Within r²SCAN, an O atom (bonded to 3 Ga; 3.63 Å from the defect) at an O vacancy (charge 0; the missing O was bonded to 1 In, 1 Ga and 2 Zn; nearest metals Zn at 1.7 Å, In at 1.7 Å, Zn at 1.8 Å, Ga at 2.4 Å and Ga at 3.6 Å) in amorphous 1:4:1 indium-gallium-zinc oxide (remark: such values missed their lab check; a learned potential made the glass) is found to have a ¹⁷O QCC (C_Q) of 6.19 MHz and a η_Q of 0.55. An O atom (neighbours Ga at 1.79 Å (which has 4 O), In at 2.00 Å (4 O); 2.5 Å from the defect) at an O vacancy (charge +2; the missing O was bonded to 4 Ga; nearest metals Ga at 2.2 Å, Ga at 2.3 Å, Ga at 3.1 Å, Ga at 3.1 Å and Ga at 3.1 Å) in In-Ga-O in the amorphous phase (In:Ga at. ratio 1:5) was studied in LAK on r2SCAN geometries (remark: such values missed their lab check; a learned potential made the glass; includes a lasting rearrangement of the glass), where its ¹⁷O QCC (C_Q) equals -5.84 MHz and its η_Q equals 0.68. Within RPBE//rev-vdW-DF2, *HCHO → *HCO + *H on Mo(110) predosed with chlorine to 8.9 atoms nm⁻² (1.12 nm² cell) (remark: the layer rearranges into a higher form than its reference, and a lower one may exist; any barrier to entering the layer is left out) is found to have an E_a,app (from the gas-phase reactant) of 1.28 eV. Within ωB97M-V//ωB97X-D3(BJ), an intermediate in the gas-phase ligand-exchange reaction SnCl2 + AlH(CH3)2 → SnHCl + Al(CH3)2Cl (singlet, with both the old and the new bonds) (remark: not checked against measurements) is found to have a ΔH(298 K) relative to separated reactants of -136.3 kJ/mol. the aqueous cleavage of the Si-O bond of SiF3-OB(OH)3⁻ (a cluster model of borosilicate glass) by HF with H3O⁺ (3 further explicit waters, etchant at 1 mol/L, its parts already together, associative path) was studied in LC-ωPBE-D3(BJ)/SMD//B3LYP-D4 (remark: this method missed its lab check), where its second-intermediate free energy referenced to the free reactants (adduct, 25 °C) equals -30.0 kJ/mol. Within r2SCAN+rVV10//rev-vdW-DF2, the reaction Ni(iPr-dad)2* → Ni(CH3CH(CH3)NCHCHNC(CH3)CH3)(iPr-dad)* + H* on Ni/Si-terminated NiSi(111) precovered with 3.9 CH3 per nm² (1.54 nm² cell, iPr-dad: 1,4-diisopropyl-1,4-diazabutadiene) (remark: the same calculation in rev-vdW-DF2 missed its lab check on clean surfaces' barriers) is found to have an E_TS − E_IS, with the adsorbed reactant as initial state of 0.21 eV. Within rev-vdW-DF2, (CH3)2NNH2 adsorbed on Ir(111) precovered with 2.9 CH2CHCH2 per nm² (1.03 nm² cell) is found to have a nearest-neighbour N_ads–Ir_surf distance of 2.12 Å, a d_C–N of the adsorbed species of 1.47 Å and a N–N bond length in the adsorbate of 1.48 Å. A Si atom (bonded to 2 Si at 2.33 to 2.34 Å and 1 Ge at 2.38 Å; 0.0 Å from the defect's centre; 0.7 Å into the Si0.5Ge0.5 from the interface) at a Si dangling bond (backed by two Si and one Ge, a model of the Pb1 centre) (charge -1; 0.7 Å into the Si0.5Ge0.5 from the interface) in a stack of SiO2/Si0.5Ge0.5(001) strained to Si was studied in HSE06 (remark: one small model of the interface; the alloy is an ordered stand-in), where its ground-state Si partial charge from intrinsic atomic orbitals equals -0.36 e. Within r²SCAN, Nb on Al's site in Ga3AlP4 in P-43m (an ordered alloy) (remark: this charge state isn't settled) is found to have a Bader charge of the Nb atom in charge state -1 of 1.23 e. Within HSE06, a Mg(Si)-Cl(C) pair in 4H-SiC (4H polytype, charge 0, spin 1/2, on the hexagonal site of C and the quasi-cubic site of Si, about C1 symmetry, nucleus: C with 4 Si at 1.83 to 1.90 Å, 1.83 Å from the atom with the most spin, the lower in isotropic coupling's size of 2 such) is found to have a ¹³C isotropic hyperfine parameter a_iso of 24.6 MHz, a dipolar ¹³C hyperfine coupling constant T (A∥ = a_iso + 2T) of 2.18 MHz, an atomic spin population (Voronoi partitioning) of 0.029 electrons, a PAW-sphere s spin population of the atom of 0.003 electrons and a local p-channel spin population (PAW-sphere projection) of 0.006 electrons. Within r²SCAN, a V(O)-C(Si) pair in low quartz (SiO2) (net spin 0 μB at charge -2 and 1 μB at charge -3, in a metastable form at charge -2) (remark: it has rearranged away from the named sites; an unsure charge correction; from an extrapolated curve; such values missed their lab check) is found to have a relaxation energy in charge state -3, from the equilibrium geometry of charge state -2 of 3.48 eV. Within DD-RSH-CAM, Sc on Si's site in zinc-blende GeSi in F-43m (remark: this charge state isn't settled) is found to have a Sc–Ge nearest-neighbour bond length for charge +1 of 2.61 Å, a displacement of Sc from the lattice site in charge state +1 of 0.95 Å, a Sc–Ge nearest-neighbour bond length for charge 0 of 2.59 Å, a displacement of Sc from the lattice site in charge state 0 of 0.63 Å, a Sc–Ge nearest-neighbour bond length for charge -1 of 2.54 Å and a displacement of Sc from the lattice site in charge state -1 of 0.28 Å. Within LC-ωPBE-D3(BJ)/SMD//B3LYP-D4, the aqueous oxidation of the SiF-Si back bond at a corner site of an H-capped Si10 cluster modelling silicon (111), by H2O2 with HF (3 further explicit waters, etchant at 1 mol/L, its parts already together, multistep oxidation) (remark: this method missed its lab check; a structure keeps a stray imaginary mode) is found to have a G_rel of the intermediate (adduct, 25 °C, separated reactants as reference) of 80.8 kJ/mol. Within r2SCAN on HSE06 geometries, the point defect Co(Ge) in Ge-I (at the measured lattice, charge -1, spin 1, about C3v symmetry, nucleus: Ge with 4 Ge at 2.45 to 2.46 Å, 6.14 Å from the atom with the most spin, mean of 3 alike) (remark: sensitive to the k-mesh) is found to have an atomic spin population (Voronoi partitioning) of 0.003 electrons. A Si atom (bonded to 4 N at 1.70 to 1.78 Å; 3.4 Å from the defect's centre; 3.2 Å into the amorphous Si3N4 from the interface at the N face (000-1) of Al0.25Ga0.75N) at an N vacancy (charge +1; 4.0 Å into the amorphous Si3N4 from the interface at the N face (000-1) of Al0.25Ga0.75N) in a stack of Si3N4/Al0.25Ga0.75N system (polar Al0.25Ga0.75N orientations) was studied in HSE06 ΔSCF (remark: atoms' shifts narrowly missed their lab check; one small model of the interface; the frozen core made Si's shifts 12% too large in test molecules), where its E_B(Si 2p, with defect) − E_B(Si 2p, same atom without defect) equals 1.06 eV. One impact of a neutral 25 eV Xe atom on Br-passivated 2×1 Si(100) surface with each dimer atom capped by a single Br (incident along the normal, aimed at a point 0.1 Å from the highest Si atom, on a line that passes 0.77 Å from Br 2.1 Å above the top and 0.10 Å from Si at the top, slab at 0 K, depths below the host's highest atom, negative above it) was studied in r2SCAN molecular dynamics (remark: one trajectory, not a mean), where its potential energy change at 675.3 fs equals 9.57 eV. Within ωB97M-V//ωB97X-D3(BJ), the gas-phase dissociation TeMe(NHtBu)⁻ → TeMe + NHtBu⁻ (remark: not checked against measurements) is found to have a dissociation energy at 0 K of 1.30 eV. A surface O atom (bonded to Hf, and to Ga of the adsorbate; 0.1 Å above the adsorbate-free surface's top heavy atom) beside the adsorbed product of the step O-H* + O-Ga(OH)2* → (O)2Ga(OH)* + H2O (earlier: GaMe3 binds at O-H and loses Me as CH4, then H2O replaces the grafted group's Me with OH, releasing CH4 (twice)) on hydroxylated monoclinic HfO2(-111) surface (2.3 terminal OH/nm², 2.3 bridging OH/nm²) (coverage 0.76 per nm²) was studied in r2SCAN ΔSCF on r2SCAN+rVV10 geometries (remark: its lab check passed, but had no case like this; the product may have lower forms), where its O 1s BE (vs. E_vac of the adsorbate-free surface, one-point calibration to experiment) equals 534.94 eV, its O 1s BE shift from the substrate signal equals -0.26 eV, its initial-state term of ΔE_B(O 1s) relative to the substrate line equals -0.45 eV and its final-state term of ΔE_B(O 1s) relative to the substrate peak equals 0.19 eV. grain boundary diffusion of Ti along the Σ7 (321)[-111] symmetric tilt boundary in fcc Rh was studied in RPBE (remark: the same calculation in r2SCAN missed its lab check), where its activation energy for diffusion along [-111] (including any defect formation energy) equals 1.71 eV, its activation energy for diffusion along [1-45] (including any defect formation energy) equals 1.80 eV, its change in diffusion activation energy from bulk to boundary (direction of lowest activation energy) equals -1.74 eV and its effective boundary activation energy with segregation, Q_gb + E_seg, minus the bulk activation energy (lowest-Q direction) equals -1.77 eV. Within PBEsol on r2SCAN geometries, an Sn atom inserted into amorphous Ta4N5 (relaxed from the largest voids, mean over sites) (remark: the same calculation in r2SCAN missed its lab check; a learned potential made the glass; other atoms move most in some hops; an estimate, as the glass settled further at some sites; single hops understate the barrier to diffusion) is found to have an E_sol at the TS of the minimum-barrier hop (vs. bulk Sn) of 3.39 eV. gaseous Pt(C2H4)(CO)3 (name: tricarbonyl(ethylene)platinum) was studied in binary-encounter-Bethe (BEB) theory on G0W0 levels//ωB97X-D3(BJ) (remark: not checked against measurements), where its ⟨σ_ion v⟩ for Maxwellian electrons at kT_e = 2 eV equals 7.8e-16 m³/s, its ⟨σ_ion v⟩ for Maxwellian electrons at kT_e = 3 eV equals 5.2e-15 m³/s, its ⟨σ_ion v⟩ for Maxwellian electrons at kT_e = 5 eV equals 2.9e-14 m³/s and its ⟨σ_ion v⟩ for Maxwellian electrons at kT_e = 10 eV equals 1.5e-13 m³/s. Within optB88-vdW//rev-vdW-DF2, the reaction C6H6* → cyclo[CCHCHCHCHCH]* + H* on Si/Ti-terminated C54-TiSi2(131) (axes a < b < c) (remark: not checked against measurements) is found to have a surface reaction energy ΔE, each adsorbate in its own cell of 0.15 eV. Zn-site-doped ZnO (P63mc, [Re]/([Re]+[Zn]) = 2.78%, N_Re = 1.2×10²¹ cm⁻³) (periodic array of neutral dopants, at the undoped r2SCAN lattice, site symmetry 1, no spin-orbit coupling) was studied in HSE06 on r2SCAN geometries (remark: not checked against measurements; another form is close in energy, and other methods may prefer it), where its mag. moment/dopant equals 3 μ_B, its local magnetization on Re equals 2.32 μ_B and its local magnetic moment on the neighbors of Re equals 0.27 μ_B. titanium-doped Hf0.5Zr0.5O2, orthorhombic, space group Pbcn (No. 60), 12.5% cation-site doping (clamped to the polar phase's (001) plane at 0% biaxial strain, in its own lowest orientation, one quasi-random Hf14Zr14Ti4O64 cell) was studied in r2SCAN+rVV10, where its O effective coordination number equals 2.9 and its average bond distance of O to its bonded neighbors equals 2.079 Å. Within LC-ωPBE-D3(BJ)/SMD//B3LYP-D4, the breaking of the Si-N bond of Si(OSiH3)(NH2)2-NHSiH3 by HF together with H3PO4 in water (silicon oxynitride cluster model) (3 further explicit waters, etchant at 1 mol/L, its parts already together, associative path) (remark: this method missed its lab check; in ωB97M-V/SMD it lies below a neighboring minimum, so is no barrier from that side) is found to have a TS2 free energy referenced to the free reactants (H-transfer step, T = 25 °C) of -53.2 kJ/mol. a shorted capacitor of polar (Pca21) Hf0.5Zr0.5O2 (111) between Ir(111) electrodes (6 cation planes thick, ordered alloy, fcc Ir strained to fit the film, abrupt single-domain model, polarization counted from cubic fluorite, with 1/2 O removed for each outermost cation at its top interface, at the top electrode) was studied in PBEsol on r2SCAN+rVV10 geometries (remark: the same calculation in r2SCAN+rVV10 missed its lab check; includes any change in the interface's bonding), where its electron barrier change ΔΦ_n upon polarization switching (away from the electrode minus toward it) equals 0.01 eV. An N atom (in C4H12HfN2; bonded to 2 C and Hf) of the adsorbed product of the step Hf(NMe2)3* → Hf(NMe2)2* + NMe2* (earlier: Hf(NMe2)4 dissociates at its bond to NMe2) on clean a-InGaZnO4 slab (coverage 0.86 per nm²) was studied in r2SCAN ΔSCF on r2SCAN+rVV10 geometries (remark: not checked against measurements; one small patch, and a learned potential made the glass; the product may have lower forms), where its N 1s core-level shift with respect to N bound to 2 C and Hf in gas-phase Hf(NMe2)4 equals 0.13 eV, its initial-state contribution to the N 1s core-level shift relative to N bonded to 2 C and Hf in gas-phase Hf(NMe2)4 equals 1.01 eV and its final-state contribution to the N 1s binding energy shift relative to N bonded to 2 C and Hf in gas-phase Hf(NMe2)4 equals -0.88 eV. dissociation of adsorbed CH3Cl into CH3* and Cl* on Al-terminated Ni2Al3(10-11) was studied in optB88-vdW//rev-vdW-DF2 (remark: the same calculation in rev-vdW-DF2 missed its lab check), where its E_TS − E_IS, with the adsorbed reactant as initial state equals 0.19 eV and its E_a,app (from the gas-phase reactant) equals -0.29 eV. Within HSE06, the point defect Ni(Ga) in 3C-GaP (in its lowest form at each charge) (remark: not checked against measurements) is found to have a charge-state transition level (-/2-) referenced to the VBM of 1.64 eV, a dε(-1/-2)/dP, referenced to the VBM of -9 meV/GPa and a d(E_C − E_T)/dp, -1/-2 level of -11 meV/GPa. In the lab, GaP (F-43m) shows a defect level above the valence band of 1.55 eV (for Ni, double acceptor (-/=)). the gas-phase oxidative addition Ru(C2H5)Cp(CO) + PH3 → RuH(C2H5)(PH2)Cp(CO) was studied in r2SCAN-D4//ωB97X-D3(BJ) (remark: the same calculation in ωB97M-V missed its lab check on activation energies), where its H(TS) − H(separated reactants) at 298 K on the singlet (S = 0) surface equals -5.9 kJ/mol. An O atom (bonded to 3 In and 1 Ga; 2.75 Å from the defect) at an O vacancy with one H 2.6 Å away (charge -1; as H on metal; the missing O was bonded to 3 In; the metals nearest to the vacant site are In at 1.9 Å, In at 2.2 Å, In at 2.3 Å, In at 2.9 Å and Zn at 3.2 Å) in amorphous 10:1:1 indium-gallium-zinc oxide was studied in LAK on r2SCAN geometries (remark: such values missed their lab check; a learned potential made the glass; it may ionize in a larger cell; metals trap two of the electrons, and in HSE06 such forms are almost never as stable as charge +1), where its ¹⁷O QCC (C_Q) equals 2.84 MHz. an isolated F adatom on 2% biaxially compressed free-standing monolayer 2H-MoS2 was studied in rev-vdW-DF2 (remark: not checked against measurements), where its binding energy of the free neutral atom to the sheet (positive if bound) equals 1.71 eV.